compound; space group; system; method; remark; result; expt.
L11 PtCu; R3̄m, rhombohedral; +2% biaxial strain in the (0001) plane; BLYP; doubtful; E(ε) − E(0) 8.459 meV atom⁻¹; -
orthorhombic Pb₃Zr₂TiO₉; Amm2, orthorhombic; -; PBEsol; -; lowest optical phonon frequency at Γ (imaginary shown as negative) -132.7 cm-1; -
cubic AlAg₃; Pm3̄m, cubic; -; PBEsol; without LO-TO splitting; ω_max(Γ) 205 cm-1; -
Zr4PdPt3Si4; Pm; -; SevenNet-l3i5 (machine-learned potential); -; volume per atom 16.6 Å³ per atom; -
cubic GaAs; -; -; GW (G₀W₀@LDA); -; calculated band gap 0.98 eV; band gap 1.42 eV (cubic, direct)
tetragonal Mg₂ZnO₃; I4/mmm, tetragonal; -0.75% biaxial strain in the (001) plane; LDA; -; volume per atom 9.3 Å³ per atom; -
cubic LiCoSc₂; Fm3̄m, cubic; on the lattice of LiRhSc2; LDA; -; magnetic moment 0.00 μ_B/atom; -
monoclinic Mg₃Cd₅O₈; Pm, monoclinic; -; PBE; -; average nearest-neighbor distance at the 4-coordinate Cd site 2.222 Å; -
CsCl-type LaHg; Pm3̄m, cubic; +3% biaxial strain in the (001) plane; PBEsol+SOC; -; "density of states within about 0.2 eV of the Fermi energy 1.322 states/eV per atom; ⟨v_F⟩ 3.419 10⁵ m/s; average in-plane stress (σ_xx + σ_yy)/2 (tensile > 0) 0.977 GPa"; -
orthorhombic Mg₄Cr₂O₇; Cmce, orthorhombic; -; PBE+U; -; highest spin magnetic moment among all atomic sites 2.890 μB; -
monoclinic AlNbAs₂Cl₂; P2/m, monoclinic; -; r²SCAN+D3(BJ); -; density of states within about 0.2 eV of the Fermi energy 0.364 states/eV per atom; -
KMgAs; P4/nmm; -1.5% biaxial strain in the (100) plane; PBE; -; calculated band gap 1.18 eV; -
tetragonal Pb₂HfSnO₆; P4/mmm, tetragonal; at 5 GPa; r2SCAN; -; calculated band gap 3.04 eV; -
tetragonal KN₃; P4/mmm, tetragonal; on the lattice of RbN3; PBEsol; -; static relative permittivity 10.8; unstrained KN3 (I4/mcm): static permittivity 6.9
orthorhombic GeSiO₄; Cmmm, orthorhombic; -; PBE; -; electron effective mass m* 0.32 mₑ; -
YScAl4N6; Cm; -; SCAN; -; calculated band gap 1.80 eV; -